Calculated properties

LDA on r²SCAN+rVV10 geometries gives a shorted capacitor of polar (Pca21) HfO2 (001) between Mo(110) electrodes (8 cation planes thick, bcc Mo strained to fit the film, abrupt single-domain model, polarization counted from cubic fluorite, with 1/2 O removed for each outermost cation at its top interface, at the top electrode) (remark: the same calculation in r2SCAN+rVV10 missed its lab check; includes any change in the interface's bonding) an n-type SBH difference between polarization states (away from minus toward the electrode) of 0.61 eV. r2SCAN gives a Ga atom (bonded to 5 O; 3.33 Å from the defect) (the lower in coupling of 2 such) at interstitial H (charge +1; as a hydroxyl; nearest metals Ga at 2.3 Å, Ga at 2.5 Å, Ga at 2.6 Å, In at 2.8 Å and In at 2.9 Å) in amorphous In-Ga oxide (In:Ga = 1:2) (remark: such values missed their lab check; a learned potential made the glass) a ⁷¹Ga C_Q of -12.8 MHz and a quadrupole asymmetry parameter η of 0.42.